First-principles data

A neutral Ti vacancy (5-fold site) in TiO2(B) [C2/m] (36-atom cell, O-rich) was studied in r²SCAN (remark: doubtful: it includes the strain energy of another functional's geometry), where its ΔEf equals 4.54 eV. A neutral N vacancy in HfN [I4/mmm] (under -1% of biaxial strain in the (001) plane, 32-atom cell, Hf-rich) was studied in PBE (remark: doubtful: it includes the strain energy of another functional's geometry), where its ΔEf equals -0.42 eV. Within r²SCAN, a neutral nitrogen-site vacancy (VN) (site 4 of 4) in HfZr5N6 [P2/m] (24-atom cell, chemical potentials of the pure elements) is found to have a ΔEf of 3.47 eV. The neutral argon interstitial (Ar_i) in Cu2ZnGeTe4 [I-4] (40-atom supercell at +0.8% equibiaxial strain parallel to (001), pure elements as reservoirs) was studied in LDA (remark: doubtful: it includes the strain energy of another functional's geometry), where its ΔEf equals 2.74 eV. Within MACE-MPA-0 (machine-learned potential), a neutral Si vacancy (site 3 of 15) in GeSi15 [Cm] (48-atom cell, Si-rich) is found to have a ΔEf of 2.56 eV. Within LDA, a neutral In-on-Sc antisite in ScInN2 [R-3m] (28-atom cell, from the pure elements) (remark: doubtful: it includes the strain energy of another functional's geometry) is found to have a ΔEf of 4.80 eV. A neutral niobium-site vacancy (VNb) in ferroelectric lithium niobate (40-atom cell, chemical potentials of the pure elements) was studied in BLYP (remark: doubtful: it includes the strain energy of another functional's geometry), where its ΔEf equals 16.57 eV. A neutral Al vacancy in AlBNAs [P1] (36-atom cell, from the pure elements) was studied in PET-OMAD-S (machine-learned potential), where its ΔEf equals -0.46 eV. A neutral nitrogen-site vacancy (VN) in BC2N [P222_1] (64-atom supercell at -0.8% equibiaxial strain parallel to (010), pure elements as reservoirs) was studied in PBE (remark: doubtful: it includes the strain energy of another functional's geometry), where its ΔEf equals 4.56 eV. A neutral monovacancy (VSi) in c-silicon (54-atom cell, chemical potentials of the pure elements) was studied in SCC-DFTB (tight binding), where its ΔEf equals 4.18 eV. When Si (Fd-3m) is measured, the vacancy formation energy is 3.6 eV (EPR). Within revPBE, the neutral hydrogen interstitial (H_i) in Cd2HgS2Se [P3m1] (24-atom cell, chemical potentials of the pure elements) (remark: doubtful: it includes the strain energy of another functional's geometry) is found to have a ΔEf of 1.08 eV. A neutral N vacancy in HfNbCN [P3m1] (36-atom cell, from the pure elements) was studied in PBE, where its ΔEf equals 2.29 eV. A neutral Nb-on-W antisite in NbWMo [P3m1] (27-atom cell, from the pure elements) was studied in PET-MAD-S 1.6 (machine-learned potential), where its ΔEf equals -0.01 eV. A neutral Ge vacancy (next to 2 Ge and 2 Si) in Ge2Si7C [Cm] (30-atom cell, from the pure elements) was studied in PBEsol, where its ΔEf equals 1.59 eV. A neutral selenium-site vacancy (VSe) (site 1 of 4) in Hg2Al3InSe8 [C2] (28-atom cell, chemical potentials of the pure elements) was studied in PET-OMAD-S (machine-learned potential), where its ΔEf equals 2.21 eV. Within MACE-MPA-0 (machine-learned potential), a neutral bismuth-site vacancy (VBi) in BaSrBiCl [P4/mmm] (32-atom cell, chemical potentials of the pure elements) is found to have a ΔEf of 2.25 eV. Within PET-OMAD-S (machine-learned potential), a neutral copper-site vacancy (VCu) in CuGeAs [F-43m] (24-atom cell, chemical potentials of the pure elements) is found to have a ΔEf of 0.06 eV. A neutral sulfur-site vacancy (VS) (site 3 of 4) in SnMo3S8 [P-6m2] (36-atom cell, chemical potentials of the pure elements) was studied in optB88-vdW (remark: doubtful: it includes the strain energy of another functional's geometry), where its ΔEf equals 3.44 eV. A neutral nitrogen self-interstitial (N_i) in γ-silicon nitride [Fd-3m] (28-atom cell, Si-rich growth conditions) was studied in PET-OMat-S (machine-learned potential), where its ΔEf equals 7.94 eV. Within PBEsol, a neutral Cd-on-Mg antisite in Mg2CdZnO4 [P4/mmm] (32-atom cell, from the pure elements) is found to have a ΔEf of 3.33 eV. A neutral In-on-Ga antisite (site 2 of 5) in In3Ga5Te3Se5 [P3m1] (48-atom cell, from the pure elements) was studied in r2SCAN+rVV10 (remark: doubtful: it includes the strain energy of another functional's geometry), where its ΔEf equals -0.08 eV. Within r²SCAN, a neutral gallium-site vacancy (VGa) in ordered Ga0.5Al0.5P [P3m1] (36-atom cell, chemical potentials of the pure elements) (remark: doubtful) is found to have a ΔEf of 4.80 eV. A neutral monovacancy (VTi) in fcc titanium (27-atom cell, chemical potentials of the pure elements) was studied in PBEsol, where its ΔEf equals 2.00 eV. Measurements on Ti (P63/mmc) find a vacancy formation energy of 1.27 eV. Within PBE, neutral gallium on the phosphorus site (GaP) (site 1 of 5) in GaB4P5 [Cm] (30-atom cell, chemical potentials of the pure elements) (remark: doubtful: it includes the strain energy of another functional's geometry) is found to have a ΔEf of 2.45 eV.